1. Fe₄B₆O₁₃ (space group I4̄2m, tetragonal): r²SCAN+U modulus of elasticity in shear 76 GPa, modulus of elasticity 202 GPa